First-principles data

formula, symmetry, theory, result
Mg9W12(OH)2S24Br16, No. 143, r2SCAN meta-GGA, crystal density 5.16 g/cm3; decomposition energy (negative if stable) 14 meV per atom; cohesive energy 4.55 eV atom⁻¹
CaPaSb2, No. 141, r2SCAN meta-GGA, crystal density 6.68 g/cm3; cohesive energy 4.33 eV atom⁻¹; Fermi-level density of states 0.20 per eV per atom
Ac2AgPO2, No. 160, r2SCAN meta-GGA, crystal density 8.24 g/cm3; decomposition energy (negative if stable) 58 meV per atom; cohesive energy 5.55 eV atom⁻¹; Fermi-level density of states 0.01 per eV per atom
Ba6Mo5AsO24, No. 2, r2SCAN meta-GGA, crystal density 4.88 g/cm3; decomposition energy (negative if stable) 25 meV per atom; cohesive energy 5.72 eV atom⁻¹